Simulation summary

* YScAlN3 (I4mm, no. 107): DFT (PBEsol) cell volume per atom 11.7 Å³/atom